Simulation summary

We ran HSE06 on a chromium substitutional on copper in L1₁-ordered CuPt (site fraction 1/16) (remark: doubtful) and found that its total magnetic moment per cell is 3.799 Bohr magnetons.

When an arsenic substitutional on selenium (site 6 of 6) in Ga₃InTeSe₃ (P1) (site fraction 1/12) is calculated with LDA (remark: doubtful), the total magnetic moment per cell is 0.002 Bohr magnetons and the maximum spin magnetic moment on a single atom is 0.000 Bohr magnetons.

We ran PBEsol on a neutral cadmium vacancy defect (site 4 of 5) in ordered CdSe₀.₃₇₅Te₀.₆₂₅ (Cm) (calculated in a cell of 32 atoms) (remark: doubtful: the moment doesn't fit the electron count, so bands are partly filled on this k-mesh) and found that its total magnetic moment per cell is 0.641 Bohr magnetons and its maximum spin magnetic moment on a single atom is 0.122 Bohr magnetons.

When a neutral indium vacancy defect (site 3 of 4) in In₇NP₆ (Imm2) (calculated in a cell of 28 atoms) is calculated with PBEsol+D3(BJ) (remark: doubtful: the moment doesn't fit the electron count, so bands are partly filled on this k-mesh), the total magnetic moment per cell is 1.168 Bohr magnetons and the maximum spin magnetic moment on a single atom is 0.719 Bohr magnetons.

We ran r²SCAN on a cobalt substitutional on copper (9-fold site) in Cu₈Ni₄Sr (I4/mmm) (x_Co = 3.12%) (remark: doubtful) and found that its total magnetic moment per cell is 3.192 Bohr magnetons.

When neutral interstitial boron in magnesium boron nitride (P4/mmm) (calculated in a cell of 56 atoms) is calculated with PBEsol, the total magnetic moment per cell is 1 Bohr magnetons and the maximum spin magnetic moment on a single atom is 0.056 Bohr magnetons.

When an indium substitutional on manganese in MnY₂Se₄ (I4₁/amd) (site fraction 1/4) is calculated with LDA (remark: doubtful: the moment doesn't fit the electron count, so bands are partly filled on this k-mesh), the total magnetic moment per cell is 14.89 Bohr magnetons and the maximum spin magnetic moment on a single atom is 4.691 Bohr magnetons.

We ran PBEsol+SOC on a cadmium substitutional on tantalum in monoclinic lanthanum tantalate (site fraction 1/4) (remark: doubtful: the moment doesn't fit the electron count, so bands are partly filled on this k-mesh) and found that its total magnetic moment per cell is 1.553 Bohr magnetons, its maximum spin magnetic moment on a single atom is 0.475 Bohr magnetons and its magnitude of the largest atomic orbital magnetic moment is 0.004 Bohr magnetons.

We ran r2SCAN+rVV10 on a neutral N vacancy (site 2 of 3) in Mg2MnGaN4 (Pmn21) (32-atom cell) and found that its total magnetic moment per cell is 9 Bohr magnetons and its maximum spin magnetic moment on a single atom is 2.331 Bohr magnetons.

We ran r2SCAN+D3(BJ)-ATM on a neutral phosphorus vacancy defect in a sheet of ZrP₂O₆F₂ (calculated in a cell of 33 atoms) and found that its total magnetic moment per cell is 1 Bohr magnetons and its maximum spin magnetic moment on a single atom is 0.389 Bohr magnetons.

When a cobalt substitutional on germanium in α-germanium monotelluride (R3m) (site fraction 1/16) is calculated with DSH, the total magnetic moment per cell is 3 Bohr magnetons and the maximum spin magnetic moment on a single atom is 2.764 Bohr magnetons.

We ran r²SCAN on a neutral Zn vacancy in Fe3ZnC (Pm-3m) (35-atom cell) (remark: doubtful) and found that its total magnetic moment per cell is 49.57 Bohr magnetons.

When a gold substitutional on vanadium in vanadium monoselenide (Cmcm) (site fraction 1/16) is calculated with r2SCAN+D3(BJ) (remark: doubtful: the moment doesn't fit the electron count, so bands are partly filled on this k-mesh), the total magnetic moment per cell is 3.321 Bohr magnetons and the maximum spin magnetic moment on a single atom is 2.539 Bohr magnetons.

When a cadmium substitutional on manganese in SnRhMnTi (F4̄3m) (site fraction 1/8) is calculated with GAM (remark: doubtful: the moment doesn't fit the electron count, so bands are partly filled on this k-mesh), the total magnetic moment per cell is 24.86 Bohr magnetons and the maximum spin magnetic moment on a single atom is 3.547 Bohr magnetons.

When neutral interstitial copper in CuSrNaF₆ (P312) (calculated in a cell of 27 atoms) is calculated with r²SCAN, the total magnetic moment per cell is 5 Bohr magnetons and the maximum spin magnetic moment on a single atom is 1.030 Bohr magnetons.

We ran HSE06 on a silver substitutional on cadmium (site 3 of 3) in ZnHg₄Cd₃S₈ (Pm) (site fraction 1/6) (remark: doubtful) and found that its total magnetic moment per cell is 0.000 Bohr magnetons and its maximum spin magnetic moment on a single atom is 0.000 Bohr magnetons.